Computed values

rev-vdW-DF2 gives Ge3Sn11 [#160] an E_f of 0.04 eV/atom. SevenNet-l3i5+D3(BJ) (machine-learned potential) predicts that LaFCl2 [#160] has a cell volume per atom of 23.4 Å3/atom. HSE gives B19 TiPt [#51] (+2% biaxial strain parallel to (001)) a calculated bandgap energy of 0.00 eV. GW (G0W0@PBEsol) predicts that stannite Cu2CdSiTe4 [#121] (+1% biaxial strain parallel to (001)) has a calculated bandgap energy of 0.84 eV.